Q: What does r²SCAN+U give for the (10-10) surface of LaCrTeO6 (P-31c) (ending in Cr (out of CrTe) over half a plane of O, half a plane of O, Te (out of CrTe) and La2O4, from the bulk band edges)?
A: The E_vac − E_VBM is 5.8 eV.